DFT results

DFT (LDA) run on Ge-doped polar orthorhombic Hf0.75Zr0.25O2 (Pca2₁) with Ge on 3.12% of cation sites, zero stress, single Hf23Zr8GeO64 SQS, homogeneous polarization switching via Pbcm, O ions crossing the cation planes (remark: not checked against measurements) finished: switching barrier Eb = 154.6 meV per formula unit, energy difference between the reversed and initial states at fixed dopant positions = -0.3 meV per formula unit, spontaneous polarisation along c, taken as half the switched charge = 70.7 μC cm⁻²
DFT-HSE06 run on O vacancy with added F near the SiO2/GaN(1-100) interface, within non-crystalline SiO2, 0.7 Å from interface no. 1 (remark: one site in one model; not checked against measurements) finished: fluorine binding energy (positive when bound, relative to the free atom) for a charge-conserving reaction at q = +1 = 6.08 eV, fluorine binding energy (positive when bound, relative to the free atom) for a charge-conserving reaction at q = 0 = 3.74 eV, binding energy of F in the p-type limit (EF at the GaN VBM, free-atom reference, positive if bound) = 5.76 eV, energy gain on capture of a neutral F atom from vacuum (Fermi level at the centre of the GaN gap, positive if exothermic) = 5.68 eV, Eb vs. free F atom (EF = Ec of GaN, > 0 if bound) = 4.07 eV
LAK on r2SCAN geometries run on amorphous Ga-Zn oxide (Ga:Zn = 5:1), Ga atom (bonded to 4 O; 2.71 Å from the defect) at an O vacancy (charge +2; the missing O was bonded to 3 Ga; nearest metals Ga at 2.0 Å, Ga at 2.1 Å, Ga at 2.7 Å, Ga at 2.7 Å and Zn at 3.2 Å) (remark: such values missed their lab check; a learned potential made the glass) finished: ⁷¹Ga quadrupolar coupling constant C_Q = -27.0 MHz
RPBE at r2SCAN's lattice run on wurtzite AlN, N–N complex (N_i–N_i), charge 0, C1 symmetry, local vibrational mode: the highest of 3, mainly a stretch of N-N finished: vibrational frequency in the harmonic approximation = 1466 cm-1
r2SCAN-D4//ωB97X-D3(BJ) run on gaseous TaF4(NiPr2), name: (diisopropylamido)tetrafluorotantalum (remark: not checked against measurements; the ion is at best metastable) finished: AIE = 8.16 eV
RPBE ΔSCF on r2SCAN+rVV10 geometries run on bare cubic TaN(100), distorted, O atom (bonded to Mo, and to Ta of the surface) of intact adsorbed MoOCl4, coverage 0.65 per nm² (remark: its lab check passed, but had no case like this; the thin slab distorts; the surface is metastable, as it has a lower form; partly dissociated, with a bond stretched by over 18%; the slab is probably too thin, so it may be 0.4 eV off; at best metastable, as a reacted form is lower) finished: binding energy of the O 1s photoemission line (zero at the Fermi level, calibrated using one measured line) = 529.80 eV
DFT-r2SCAN run on amorphous InGaZnO4 generated with a cooling rate of 3 K/ps, O atom (bonded to 1 In, 1 Ga and 1 Zn; 3.30 Å from the defect) at an O vacancy with one H 2.1 Å away (charge -1; as H on metal; the missing O was bonded to 2 In, 1 Ga and 1 Zn; the metals nearest to the vacant site are In at 1.3 Å, In at 2.1 Å, Ga at 2.3 Å, Zn at 2.7 Å and Ga at 3.4 Å) (remark: such values missed their lab check; a learned potential made the glass; metals trap two of the electrons, and in HSE06 such forms are almost never as stable as charge +1) finished: ¹⁷O NMR quadrupolar coupling parameter C_Q = 4.40 MHz, quadrupolar asymmetry = 0.22
r2SCAN ΔSCF on r2SCAN+rVV10 geometries run on clean NiAl(110) surface, W atom (bonded to O and 4 Cl, and to Ni of the surface) of intact adsorbed WOCl4, coverage 1.08 × 10¹⁴ cm⁻² (remark: not checked against measurements; partly dissociated, with a bond stretched by over 18%; less sure for a transition metal in a compound) finished: EB(W 4f7/2) + φ(adsorbate-free surface) − EB(W 4f7/2 of gaseous WOCl4, site bonded to O and 4 Cl) = -5.19 eV, initial-state part of the W 4f7/2 shift (relative to W bonded to O and 4 Cl in gaseous WOCl4, after adding the adsorbate-free surface's work function) = -1.74 eV, final-state (screening) part of the W 4f7/2 shift (relative to W bonded to O and 4 Cl in gaseous WOCl4, after adding the adsorbate-free surface's work function) = -3.45 eV
r2SCAN on HSE06 geometries run on bixbyite Y2O3, H–Zr complex (H_i–Zr_Y), charge -1, spin 1/2, on the Y site with 6 O at a mean 2.28 Å, about C1 symmetry, nucleus: O with 1 Zr at 2.17 Å and 3 Y at 2.25 to 2.32 Å, 2.17 Å from the atom with the most spin finished: CQ(¹⁷O) = -0.83 MHz, integrated spin magnetization in the atom's Voronoi volume = 0.055 electrons
HSE06 ΔSCF on r2SCAN+rVV10 geometries run on aminated monoclinic HfO2(001), with 3.8 bridging NH2 and 3.8 bridging OH per nm², Cl atom (bonded to Hf; one of 2 alike) of intact adsorbed HfCl4, coverage 0.95 per nm² (remark: not checked against measurements; the surface is metastable, as it has a lower form) finished: chemical shift ΔEb of the chlorine 2p3/2 binding energy relative to chlorine bonded to hafnium in HfCl4 vapour = -3.00 eV
optB88-vdW//rev-vdW-DF2 run on RhF6 adsorbed on Si-terminated MnP-type RhSi(011) (axes b < a < c) precovered with 7.6 CH3 per nm², slab cell with a surface area of 1.58 nm² (remark: the same calculation in rev-vdW-DF2 missed its lab check on clean surfaces; the layer rearranges into a higher form than its reference, and a lower one may exist; it may split as it lands; the search may have missed a lower arrangement of the layer) finished: adsorption energy relative to that on the clean surface (positive = destabilized) = 1.61 eV
DD-r2SCAN run on monoclinic Ga2O3, H–Fe complex (H_i–Fe_Ga), Ga site surrounded by 6 O atoms averaging 2.00 Å away, m_tot(q = +1) = 5 μB, m_tot(q = 0) = 4 μB, q = +1 not in its ground-state configuration (remark: such values missed their lab check) finished: Eem^vert (e⁻ capture, initial q = +1) = 0.64 eV, E_opt (vertical), electron photoionization to the conduction band from charge 0 = 2.76 eV